Q: What does r2SCAN+U give for NiCr2GeO6 [R3] (at 600 K)?
A: The frequency below which heat is carried (50%) is 90 cm-1 and the frequency below which heat is carried (90%) is 195 cm-1.

Task: estimate the r2SCAN+U result for Ni5 O6 [#12] (at 300 K).
Answer: frequency below which heat is carried (50%) 86 cm-1 and frequency below which heat is carried (90%) 202 cm-1

Q: What does r2SCAN give for magnesium chromate [#63] (at 600 K)?
A: The frequency below which heat is carried (50%) is 102 cm-1 and the frequency below which heat is carried (90%) is 251 cm-1.

Task: estimate the r2SCAN+rVV10 result for Ni1 Pt1 S4 [#10] (at 300 K).
Answer: frequency below which heat is carried (50%) 78 cm-1 and frequency below which heat is carried (90%) 146 cm-1

Q: What does r2SCAN give for zinc fluorosilicate [#148] (at 600 K)?
A: The frequency below which heat is carried (50%) is 62 cm-1 and the frequency below which heat is carried (90%) is 402 cm-1.

Task: estimate the r2SCAN result for gallium tantalate [#12] (at 300 K).
Answer: frequency below which heat is carried (50%) 54 cm-1 and frequency below which heat is carried (90%) 184 cm-1

Q: What does r2SCAN give for Ge2 O7 Sr3 [#139] (at 300 K)?
A: The frequency below which heat is carried (50%) is 77 cm-1 and the frequency below which heat is carried (90%) is 300 cm-1.

Task: estimate the r2SCAN+rVV10 result for CuBr2 [C2/m] (at 300 K).
Answer: frequency below which heat is carried (50%) 43 cm-1 and frequency below which heat is carried (90%) 99 cm-1

Task: estimate the r2SCAN+rVV10 result for hexagonal lanthanum(III) bromide (at 600 K).
Answer: frequency below which heat is carried (50%) 41 cm-1 and frequency below which heat is carried (90%) 117 cm-1

Task: estimate the r2SCAN+rVV10 result for Cs1 Se4 Y1 [#125] (at 300 K).
Answer: frequency below which heat is carried (50%) 34 cm-1 and frequency below which heat is carried (90%) 94 cm-1

Q: What does r2SCAN give for Tm2O2S [P-3m1] (at 300 K)?
A: The frequency below which heat is carried (50%) is 71 cm-1 and the frequency below which heat is carried (90%) is 150 cm-1.

Task: estimate the r2SCAN+U result for Mn2 O5 Y1 [#55] (at 600 K).
Answer: frequency below which heat is carried (50%) 80 cm-1 and frequency below which heat is carried (90%) 217 cm-1